Computed values

Task: estimate the optB88-vdW//rev-vdW-DF2 result for the reaction Mo(C6H6)2(g) + 3 (CH3)3CNH2(g) → Mo(s) + 3 CH3CN(g) + 9 C2H4(g) (remark: this method missed its lab check, putting depositions too far uphill).
Answer: E_elec(products) − E_elec(reactants) 8.78 eV, ΔG at 200 °C with each gas at 1 bar 1.25 eV, ΔG at 300 °C with each gas at 1 bar -0.14 eV and ΔG at 400 °C with each gas at 1 bar -1.51 eV

Task: estimate the optB88-vdW//rev-vdW-DF2 result for the reaction 1/2 [Cu(iPr-amd)]2(g) + 25/6 [AlH(CH3)2]2(g) → CuAl2(s) + 1/3 Al(iPr-amd)(CH3)2(g) + 2/3 AlH2(iPr-amd)(g) + 16/3 Al(CH3)3(g) + 7/2 H2(g) (iPr-amd: N,N'-diisopropylacetamidinate) (remark: this method missed its lab check, putting depositions too far uphill).
Answer: E_elec(products) − E_elec(reactants) 1.19 eV, ΔG at 200 °C with each gas at 1 bar -2.79 eV, ΔG at 300 °C with each gas at 1 bar -3.55 eV and ΔG at 400 °C with each gas at 1 bar -4.31 eV

Task: estimate the r2SCAN+rVV10//rev-vdW-DF2 result for the reaction IrH(PF3)4(g) + SiH2Cl2(g) → IrSi(s) + 4 PF3(g) + 1/2 H2(g) + 2 HCl(g) (remark: this method missed its lab check, putting depositions too far uphill).
Answer: E_elec(products) − E_elec(reactants) 3.09 eV, ΔG at 200 °C with each gas at 1 bar -0.40 eV, ΔG at 300 °C with each gas at 1 bar -1.05 eV and ΔG at 400 °C with each gas at 1 bar -1.70 eV

Task: estimate the r2SCAN+rVV10//rev-vdW-DF2 result for the reaction Ru(acac)3(g) + 9/2 N2H4(g) → Ru(s) + 9 HCN(g) + 6 CO(g) + 15 H2(g) (acac: acetylacetonate) (remark: this method missed its lab check, putting depositions too far uphill).
Answer: E_elec(products) − E_elec(reactants) 22.55 eV, ΔG at 200 °C with each gas at 1 bar 1.73 eV, ΔG at 300 °C with each gas at 1 bar -1.72 eV and ΔG at 400 °C with each gas at 1 bar -5.20 eV

Q: What does RPBE//rev-vdW-DF2 give for the reaction NbH3Cp2(g) + 2 SiHCl3(g) + 11/6 H2(g) → NbSi2(s) + CpH(g) + 5/3 CH3CCH(g) + 6 HCl(g) (remark: this method missed its lab check, putting depositions too far uphill)?
A: The E_elec(products) − E_elec(reactants) is 5.24 eV, the ΔG at 200 °C with each gas at 1 bar is 2.32 eV, the ΔG at 300 °C with each gas at 1 bar is 1.71 eV and the ΔG at 400 °C with each gas at 1 bar is 1.11 eV.

Q: What does r2SCAN+rVV10//rev-vdW-DF2 give for the reaction CoCl2(g) + CH3OH(g) → Co(s) + HCHO(g) + 2 HCl(g) (remark: this method missed its lab check, putting depositions too far uphill)?
A: The E_elec(products) − E_elec(reactants) is 0.43 eV, the ΔG at 200 °C with each gas at 1 bar is -0.26 eV, the ΔG at 300 °C with each gas at 1 bar is -0.36 eV and the ΔG at 400 °C with each gas at 1 bar is -0.45 eV.

Q: What does optB88-vdW//rev-vdW-DF2 give for the reaction 12 NiSi2(s) + Ni(Me-amd)2(g) → Si3N4(s) + 13 NiSi(s) + 8 SiC(s) + 9 H2(g) (Me-amd: N,N'-dimethylacetamidinate) (remark: this method missed its lab check, putting depositions too far uphill)?
A: The E_elec(products) − E_elec(reactants) is -14.07 eV, the ΔG at 200 °C with each gas at 1 bar is -19.15 eV, the ΔG at 300 °C with each gas at 1 bar is -19.81 eV and the ΔG at 400 °C with each gas at 1 bar is -20.48 eV.

Task: estimate the rev-vdW-DF2 result for the reaction MoCl4(g) + 3/2 Si2H6(g) → MoSi2(s) + SiCl4(g) + 9/2 H2(g) (remark: this method missed its lab check, putting depositions too far uphill).
Answer: E_elec(products) − E_elec(reactants) -4.67 eV, ΔG at 200 °C with each gas at 1 bar -5.89 eV, ΔG at 300 °C with each gas at 1 bar -6.11 eV and ΔG at 400 °C with each gas at 1 bar -6.34 eV